Calculations on the orthorhombic Co₂Pd₆Ni (010) surface (space group No. 69) (11.1 Å thick film) with HSE06 hybrid DFT yield a workfunction of 4.74 eV.